Simulation summary

Task: estimate the r2SCAN meta-GGA result for a free-standing 1.05 nm thick (10-11) film of Re (space group P63/mmc) (10 atomic layers, both faces Re-terminated and cut 0.35 Å above the next layer).
Answer: relaxed interlayer spacing d_1,2 (layers numbered from the top) 0.312 Å, relaxed interlayer spacing d_2,3 (layers numbered from the top) 1.754 Å and relaxed interlayer spacing d_3,4 (layers numbered from the top) 0.251 Å